First-principles data

the gas-phase dissociative ionization e⁻ + Hf(CH2tBu)Cl3 → HfCl3 + CH2tBu⁺ (rearranged) + 2 e⁻ / B2GP-PLYP-D3(BJ)//ωB97X-D3(BJ) (remark: not checked against measurements) / thermodynamic threshold energy at 0 K 9.77 eV
amorphous Al2O3 between TiN(001) electrodes, N atom (bonded to 5 Ti at 2.08 to 2.27 Å and 1 Al at 2.25 Å; in the electrode's outer plane) in a stack / r2SCAN (remark: one small model of the interface; the stack has a lower, rebuilt form) / q_Bader(N) in the ground state -1.89 e
zinc-blende InP in F-43m, substitutional germanium on the indium site, +1 charge state, 1 × 10²⁰ defects per cm³, excluding phonon scattering by free carriers / PBEsol (partly with r2SCAN force constants) + T-matrix and Boltzmann transport (remark: the same calculation in r2SCAN missed its lab check on dopants that give free carriers; the defect's scattering is probably a little low) / average phonon-defect relaxation rate 1/τ at 0.5 THz, force-constant change only 0.011 ns⁻¹ / average phonon-defect relaxation rate 1/τ at 1 THz, force-constant change only 0.29 ns⁻¹ / average phonon-defect relaxation rate 1/τ at 1.5 THz, force-constant change only 6.0 ns⁻¹ / average phonon-defect relaxation rate 1/τ at 2 THz, force-constant change only 34 ns⁻¹ / average phonon-defect relaxation rate 1/τ at 3 THz, force-constant change only 16 ns⁻¹
a-InGaZnO (In:Ga:Zn = 1:3:6), O atom (bonded to 1 Ga and 3 Zn; 3.95 Å from the defect) at interstitial H (charge +1; as a hydroxyl; nearest metals Zn at 2.4 Å, Zn at 2.5 Å, Zn at 2.7 Å, Ga at 2.9 Å and In at 2.9 Å) / LAK on r2SCAN geometries (remark: such values missed their lab check; a learned potential made the glass) / ¹⁷O C_Q 3.09 MHz
InGaZnO4 in P2/m, interstitial F next to interstitial H, with its cations ordered, net spin 1 μB at charge +1 and 0 μB at charge 0 / HSE06 + one-dimensional multiphonon theory (remark: the same atoms are lower as another defect; from an extrapolated curve; other routes probably dominate; such values missed their lab check badly, and real capture can be far faster) / direct NMP hole capture cross section, 300 K, charge state 0 1.4e-17 cm² / direct NMP hole capture cross section, 150 K, charge state 0 6.4e-18 cm² / direct NMP hole capture cross section, 450 K, charge state 0 1.9e-17 cm² / direct multiphonon hole capture coefficient at 300 K for the defect in charge state 0 1.1e-10 cm³/s / apparent activation energy E_σ for hole capture at charge 0, from the cross-section near 300 K 0.03 eV
cleavage of the Ge–Ge bond in the Ge cluster model GeH2(GeH3)-GeH3 by aqueous HF2⁻, with 3 extra water molecules treated explicitly, 1 mol L⁻¹ etchant, direct pathway involving no adduct / ωB97M-V/C-PCM//B3LYP-D4 (remark: this method missed its lab check; a lower path may exist; ωB97M-V's barriers for Ge and SiGe are far above those from measured etch rates) / free energy of activation ΔG_act (25 °C, max. rise from reactants or any prior minimum) 156.2 kJ mol⁻¹ / decadic logarithm of the Eyring–Polanyi rate per bond in s⁻¹ at 25 °C with etchant at 1 mol dm⁻³ -14.6
the first transition state in the aqueous cleavage of the Si-O bond of Si(OH)2-O in the ring Si(OH)2O(Si(OH)2O) (a cluster model of strained SiO2) by F⁻, 3 further explicit waters, etchant at 1 mol/L, associative path; at this point: Si-F forms / B3LYP-D4/C-PCM / Si-O bond distance (bond to the leaving group) 1.685 angstrom / imaginary frequency magnitude 123 cm^-1 / internuclear distance of the nascent Si–F bond 2.570 angstrom / angle between the forming bond and the leaving-group bond 81 °
gas-phase reaction Fe(iPr-amd)3 + H2O → Fe(OH)(iPr-amd)2 + HiPr-amd, iPr-amd: N,N'-diisopropylacetamidinato / ωB97M-V//PBE0-D3(BJ) (remark: not checked against measurements; a ground state's spin is unsure; the barrier from the reactants' complex may be much higher) / enthalpy of activation at 298 K (one step, relative to separated reactants) 40.6 kJ mol⁻¹ / Gibbs free energy of activation at 298 K and 1 bar (one step, relative to separated reactants) 94 kJ mol⁻¹ / Gibbs free energy of activation at 500 K and 1 bar (one step, relative to separated reactants) 129 kJ mol⁻¹ / Gibbs free energy of activation at 700 K and 1 bar (one step, relative to separated reactants) 165 kJ mol⁻¹
NiAs-type ScTe in P63/mmc, r2SCAN structure / LAK + Boltzmann transport with a constant mean free path (remark: the same calculation in r2SCAN missed its lab check; without dispersion, so weakly bound layers or chains may lie too far apart; so anisotropic that a polycrystal's value can lie far from the mean) / initial slope dρ_H/dB of the ordinary Hall resistivity for B ∥ a at 295 K (negative if electron-like) -2.51 ×10⁻¹⁰ m³/C / ordinary Hall coefficient R_0 in the low-field limit (T = 295 K, H ∥ c, negative for electrons) 10.3 ×10⁻¹⁰ m³/C / ordinary R_H at 295 K (low-field limit, directional average, negative if electron-like) 1.77 ×10⁻¹⁰ m³/C
a bilayer of α-In2Se3-type In2S3 (fourfold side up) on α-In2Se3-type In2S3 (fourfold side down) midway between AbBcA BaCcB and AbBcA CbAaC stacking, sites lettered from the bottom, anions in capitals, in an applied vertical field D/ε0, positive upward, atoms held fixed / LDA (remark: not checked against measurements) / energy relative to AbBcA BaCcB stacking at -2 V/nm 22.39 meV per unit cell / energy relative to AbBcA BaCcB stacking at -1 V/nm 22.56 meV per unit cell / energy relative to AbBcA BaCcB stacking at -0.4 V/nm 22.65 meV per unit cell / energy relative to AbBcA BaCcB stacking at 0 V/nm 22.70 meV per unit cell / energy relative to AbBcA BaCcB stacking at 0.4 V/nm 22.75 meV per unit cell / energy relative to AbBcA BaCcB stacking at 1 V/nm 22.81 meV per unit cell
surface step IrH(PF3)4* + H* → Ir(PF3)4* + H2* on the (111) face of iridium / optB88-vdW//rev-vdW-DF2 (remark: this method puts whole depositions too far uphill) / surface reaction energy ΔE, each adsorbate in its own cell 0.06 eV
bare TiO2 rutile (110) surface, C atom (in C2H6N; bonded to 3 H and N; one of 2 alike) of the adsorbed product of the step Hf(NMe2)4 → Hf(NMe2)3* + NMe2*, surface concentration Γ = 0.87 nm⁻² / HSE06 ΔSCF on r2SCAN+rVV10 geometries (remark: its lab check passed, but had no case like this; the product may have lower forms) / C 1s BE (vs. E_vac of the adsorbate-free surface, one-point calibration to experiment) 291.26 eV
gas-phase dissociation ZnMe(OtBu) → ZnMe + OtBu / ωB97M-V//ωB97X-D3(BJ) (remark: not checked against measurements) / bond dissociation energy at 0 K 3.83 eV
TiBr2* on TiSi2(131) (C54 phase, Si/Ti termination, cell with a < b < c) / r2SCAN+rVV10//rev-vdW-DF2 (remark: the same calculation in rev-vdW-DF2 missed its lab check) / formation energy relative to Ti(s), HBr(g) and H2(g) -5.65 eV
gas-phase DEA channel SiF3(SH) + e⁻ → SiF3⁻ + SH / r2SCAN-D4//ωB97X-D3(BJ) (remark: not checked against measurements) / thermodynamic threshold energy at 0 K 1.81 eV
a-HfO2 with a surface OH coverage of 6.7 per nm², dimethylbis(methylcyclopentadienyl)hafnium adsorbed on a full inhibitor layer of acetic acid (bound by AcOH + OH* → C2H3O2* + H2O; 6.7 per nm²), less one molecule per cell,, 1.19 nm² of surface per supercell / rev-vdW-DF2//r2SCAN+rVV10 (remark: not checked against measurements; one patch of a glass that a learned potential made) / adsorption energy of the intact molecule, negative when bound -0.69 eV
NiSi in Pnma, slip along [010] on the (001) plane, 0.93 Å gap between the atomic planes sheared past each other, unit cell with b < a < c / LDA on r2SCAN geometries (remark: not checked against measurements) / unstable stacking energy, atoms relaxed laterally as well as along the fault normal 1493 mJ/m²
Mn ad-cluster of 6 atoms on Ru(0001), lowest-energy isomer identified, without surface reaction / RPBE (remark: the same calculation in r2SCAN+rVV10 missed its lab check; a larger cell may hold a lower, longer shape) / binding energy per atom relative to isolated adatoms (positive = bound) 0.17 eV / energy to remove one atom from the cluster as an isolated adatom 0.28 eV / average energy per atom needed to remove all atoms of the cluster from the surface to vacuum as free atoms 3.22 eV / fragmentation energy, N → 4 + 2 atoms, both fragments adsorbed 0.49 eV / fragmentation energy, N → 3 + 3 atoms, both fragments adsorbed 0.37 eV
gaseous SiF3CH2CH3 / ωB97X-D3(BJ) / μ 2.55 D
AlH2(CH3) adsorbed on Al-terminated θ-CuAl2(001) / optB88-vdW//rev-vdW-DF2 (remark: the same calculation in rev-vdW-DF2 missed its lab check on binding energies) / harmonic ΔG_ads at 200 °C, 10 Pa -0.57 eV / harmonic ΔG_ads at 300 °C, 10 Pa -0.31 eV / harmonic ΔG_ads at 400 °C, 10 Pa -0.05 eV
O-site F dopant in amorphous InGaZnO (In/Ga/Zn = 5/1/6), parent site O, CN = 3: Ga 1.82 Å, In 2.15 Å, In 2.16 Å, Fermi level: CBM, references: ½F2, ½O2 / r2SCAN (remark: a learned potential made the glass; not checked against measurements; one site in one model; may include the glass's own relaxation; in a larger cell the conduction band may take its electrons) / formation energy of the defect in the -1 charge state 2.08 eV
amorphous Si3N4 with 4.3×10¹⁴ cm⁻² NH2 and 4.3×10¹⁴ cm⁻² NH, reaction [C6H4N3]* + Hf(NMe2)4 → NMe2* + [C6H4N3]Hf(NMe2)3 (Hf(NMe2)4 = tetrakis(dimethylamido)hafnium) at a full inhibitor layer of benzotriazole (bound by benzotriazole + NH2* → C6H4N3* + NH3; 3.4 per nm²), 1.16 nm² of surface per supercell / rev-vdW-DF2//r2SCAN+rVV10 (remark: not checked against measurements; from a constrained structure, not a true saddle; its edge-sharing tetrahedra may be unusually reactive; one patch of a glass that a learned potential made; the slab has a lower form) / transition-state energy referenced to the reactants at infinite separation 2.73 eV / E_a from the adsorbed state 3.34 eV
Rh2Si in Pnma, r2SCAN structure, axes b < a < c / LAK / ρ₀λ product along a (constant mean free path approximation) 16.1 ×10⁻¹⁶ Ω m² / (ρ₀λ)_b, constant mean free path 16.0 ×10⁻¹⁶ Ω m² / c-axis ρ₀λ figure of merit in the constant-mean-free-path approximation 11.5 ×10⁻¹⁶ Ω m² / ρλ product (constant mean free path, from the direction-averaged conductivity) 14.2 ×10⁻¹⁶ Ω m²
Sn:HfO2 in the non-polar Pbcn phase, 12.5% Sn on cation sites, cell and ions relaxed to zero stress, single Hf28Sn4O64 SQS cell / PBEsol (remark: not checked against measurements) / shortest axis of the pseudocubic unit cell 4.896 angstrom / intermediate pseudocubic lattice parameter 5.199 angstrom / longest cell edge in the pseudocubic setting 5.712 angstrom